Computed values

formula  symmetry  system  theory  remark  work function [eV]
AuBi  -  (10-10)-oriented film, thickness of about 12 Å, with substitution of the outermost Bi by Pb  DFT (LDA)  -  3.95
Zr2AuC  Cmcm  (100) surface, 4.9 Å film  HISS  -  3.50
MgZrPtPd  F-43m  (110) surface, 11.4 Å film  rMS-RPBEl  -  3.82
LaYAgZn  No. 99  (110) surface plane, film thickness 5.1 Å  hybrid DFT (HSE06)  -  2.96
Ta2Mn3Si  P63/mmc  (10-10) surface, 8.3 Å film  DFT (r2SCAN)  doubtful  4.59
Ta8Co  No. 139  (110) surface plane, film thickness 6.8 Å  hybrid DFT (HSE06)  -  5.01
La6PS5  No. 12  (010) surface plane, film thickness 18.6 Å  hybrid DFT (HSE06)  -  2.02
RuCo5Al6  No. 65  (010) surface plane, film thickness 18.1 Å  hybrid DFT (HSE06)  -  4.67
ZrPt4Pd  Cmcm  (010) surface, 17.8 Å film  DFT (LDA)  -  4.81
EuCrO4  I41/amd  (110) surface, 10.3 Å film  DFT-PBEsol  -  4.72
SnGe2Te3  P3m1  sheet, 2 layers  TASK  doubtful  3.14
WRh3  P63/mmc  (10-10) surface, 14.1 Å film  hybrid DFT (HSE06)  -  4.91